Computed values

When 2D GeS (monolayer, SnS prototype) (at +2% biaxial strain, in a form with the cell's two metals shifted opposite ways, on the polar form's lattice) is calculated with DFT-PBEsol (remark: not checked against measurements), the total energy with respect to the polar structure is 110.91 meV per 4-atom cell.

When 2D SnSe (monolayer, SnS prototype) (biaxial strain ε = -1%, zero polar displacement, lattice fixed to that of the polar phase) is calculated with r²SCAN+rVV10 (remark: not checked against measurements), the total energy with respect to the polar structure is 55.84 meV per 4-atom cell.